[r2SCAN] orthorhombic NaBi3O4Cl2 in Amm2, no. 38: enthalpy of formation = -1.52 eV per atom